Calculated properties

molybdenum (space group No. 229), (100) cleavage with Se replacing Mo atoms at the fracture plane, Se areal density 2.52 nm⁻², i.e. 1 per 4 in-plane primitive cells, uncharged cell, interlayer spacing 1.58 Å at the cut by PBEsol on rescaled r2SCAN geometries (remark: the same calculation in r2SCAN missed its lab check; may be of another magnetic state) => segregation energy per Se atom from the bulk to the relaxed fracture surface (negative for an embrittler) -2.86 eV, relative change in relaxed W_sep vs. the pure crystal -16.5 %